gaseous InH(OtBu), name: (tert-butoxo)hydridoindium by binary-encounter-Bethe (BEB) theory on Hartree-Fock orbitals with an ωB97M-V threshold (remark: this method missed its lab check) => maximum total electron-impact ionization cross section 16.4 Å²
gaseous In(NH2), name: amidoindium by binary-encounter-Bethe (BEB) theory on Hartree-Fock orbitals with an ωB97M-V threshold (remark: this method missed its lab check) => maximum total electron-impact ionization cross section 7.46 Å²
gaseous Al(NMe2)2, name: bis(dimethylamido)aluminium by binary-encounter-Bethe (BEB) theory on G0W0 levels//ωB97X-D3(BJ) (remark: this method missed its lab check) => maximum total electron-impact ionization cross section 20.9 Å²
gaseous GaCl3(C2H4), name: trichloro(ethylene)gallium by binary-encounter-Bethe (BEB) theory on G0W0 levels//ωB97X-D3(BJ) (remark: this method missed its lab check) => maximum total electron-impact ionization cross section 17.9 Å²